formula; symmetry; functional; mean Bader basin volume (Nb) [Å³]; mean Bader basin volume (Fe) [Å³]; mean Bader basin volume (B) [Å³]
B2 Fe3 Nb1; Cmmm; DFT (r2SCAN); 13.6; 10.3; 8.3